Simulation summary

Crystal  Space group  Case  Theory  Average volume per atom [Å³ per atom]
In2ZnSiO6  P-6m2  -  MACE-MPA-0 (machine-learned potential)  12.2
ordered GeSe0.75Te0.25  Pm  (001) in-plane biaxial strain of -1.2%  r2SCAN+rVV10  24.5
NbSSe  P-6m2  -  PBE+D3(BJ)  19.9
HfTa  Cmmm  -  PET-OMAD-S (machine-learned potential)  19.2